Calculated properties

Task: estimate the hybrid DFT (HSE06) result for an O vacancy near the interface of orthorhombic Hf0.5Zr0.5O2(100) on amorphous SiO2 (4.5 Å into the orthorhombic Hf0.5Zr0.5O2 layer from interface 2, coordinated by 1 Hf plus 2 Zr) (remark: one site in one model; this method missed its lab check).
Answer: vertical level above valence band of orthorhombic Hf0.5Zr0.5O2 (charge +1 to 0) 4.96 eV, reorganisation energy released in charge state 0 after vertical charge transition from +1 0.93 eV, vertical level above valence band of orthorhombic Hf0.5Zr0.5O2 (charge 0 to +1) 3.06 eV, reorganisation energy released in charge state +1 after vertical charge transition from 0 0.97 eV and configuration coordinate displacement ΔQ for the +1/0 transition 3.0 amu^½ Å